amorphous HfO2 bearing 6.7 OH groups per square nanometer, F atom (in ClF, which has no bond to the surface; bonded to Cl; accepting an H bond from O) of reacted ClF3 (split into ClF (with no bond to the surface) and 2 × F (on Hf)), adsorbed at an areal density of 0.84/nm²; PBEsol ΔSCF on r²SCAN+rVV10 geometries (remark: not checked against measurements; one small patch, and a learned potential made the glass; other products may be lower; less sure, as electrons probably drifted into a level that the hole pulls down); core-level shift (CLS) of F 1s with respect to the mean over the distinct F atoms bound to Cl in the free ClF3 molecule: -3.57 eV
isolated Ir adatom at the A-type step (square microfacet) of Ru(0001); transition-state theory on r²SCAN+rVV10 with PBEsol's prefactor (remark: this method missed its lab check on barriers; the slab's magnetism may be an artefact); rate constant k(25 °C) per path for descent of the step by hopping: 7.7e-05 s⁻¹; rate constant k(100 °C) per path for descent of the step by hopping: 0.16 s⁻¹; rate constant k(250 °C) per path for descent of the step by hopping: 980 s⁻¹; rate constant k(400 °C) per path for descent of the step by hopping: 120000 s⁻¹